Calculated properties

Al substituting for Mo at the coincidence interface of tetragonal MoSi2(110) with β-Si3N4(0001), substituting on the most compressed Mo site, one solute atom per 0.53 nm², matched at 3:1 surface cells, rotated by 29.9°, Si3N4 strained by 3.1% and 2.8% / r2SCAN meta-GGA (remark: not checked against measurements; an idealized interface, with no sites tried inside the Si3N4) / E_seg relative to a substitutional site in bulk MoSi2 (negative if bound) -3.04 eV